Simulation summary

We ran DFT (r2SCAN) on TiTa2Sn2C2 (P-3m1) and found that its density is 9.61 g/cm³, its cohesive energy is 6.52 eV/atom and its states at Fermi level is 0.471 per eV per atom.

We ran DFT (r2SCAN) on Sc3InO2 (Pmmn) and found that its density is 4.34 g/cm³, its energy above competing phases is 74 meV/atom, its cohesive energy is 5.66 eV/atom and its states at Fermi level is 0.32 per eV per atom.

We ran DFT (r2SCAN) on Mg4Ta6Mo6In2C9 (C2/m) and found that its density is 9.22 g/cm³, its cohesive energy is 6.37 eV/atom and its states at Fermi level is 0.26 per eV per atom.

When CsTi2As2O (Pmmn) is calculated with DFT (r2SCAN), the density is 3.91 g/cm³, the energy above competing phases is 142 meV/atom, the cohesive energy is 4.52 eV/atom and the states at Fermi level is 0.12 per eV per atom.

We ran DFT (r2SCAN) on Ba5Nb2O9(O2) (C2/c) and found that its density is 5.97 g/cm³ and its cohesive energy is 5.99 eV/atom.

We ran DFT (r2SCAN) on Ni2Pd4Cu3In3 (P4/mmm) and found that its density is 10.23 g/cm³, its energy above competing phases is 96 meV/atom, its cohesive energy is 3.96 eV/atom and its states at Fermi level is 0.42 per eV per atom.

We ran r2SCAN+rVV10 on GdBi17As6Te17S (P1) and found that its density is 7.54 g/cm³, its energy above competing phases is 107 meV/atom and its cohesive energy is 2.87 eV/atom.

We ran r2SCAN+rVV10 on Na3SiTe3 (P2_1/c) and found that its density is 3.75 g/cm³, its energy above competing phases is 4 meV/atom and its cohesive energy is 3.05 eV/atom. Experimentally, it has a density of 3.7 g/cm³ (K6Sn2Te6 type, direct density measurement).

We ran DFT (r2SCAN) on Ti6ReOs4Bi (P4/mmm) and found that its density is 12.37 g/cm³, its energy above competing phases is 106 meV/atom, its cohesive energy is 6.42 eV/atom and its states at Fermi level is 0.35 per eV per atom.

When La3AsSe3 (R3c) is calculated with DFT (r2SCAN), the density is 6.37 g/cm³, the energy above competing phases is -13 meV/atom and the cohesive energy is 5.39 eV/atom.

We ran r2SCAN+rVV10 on CuInSnSe4 (I-4) and found that its density is 5.57 g/cm³, its energy above competing phases is 15 meV/atom and its cohesive energy is 3.47 eV/atom. Experiment gives CuInSnSe4 (tetragonal) a density of 5.7 g/cm³ (experimental).

We ran DFT (r2SCAN) on lanthanum monoxide (P-3m1) and found that its density is 7.27 g/cm³, its energy above competing phases is 42 meV/atom, its cohesive energy is 6.41 eV/atom and its states at Fermi level is 0.44 per eV per atom.

When MoSnSb (P4/mbm) is calculated with DFT (r2SCAN), the density is 8.97 g/cm³, the energy above competing phases is 93 meV/atom, the cohesive energy is 3.73 eV/atom and the states at Fermi level is 0.54 per eV per atom.

When HgIn2O4 (Fd-3m) is calculated with r2SCAN+rVV10, the density is 8.30 g/cm³, the energy above competing phases is 25 meV/atom and the cohesive energy is 3.96 eV/atom.

We ran r2SCANh on RaCa7W7MoO32 (C2) and found that its density is 6.14 g/cm³ and its energy above competing phases is 24 meV/atom.

When ScNb3N6 (C2/m) is calculated with DFT (r2SCAN), the density is 4.98 g/cm³, the energy above competing phases is 117 meV/atom and the cohesive energy is 6.41 eV/atom.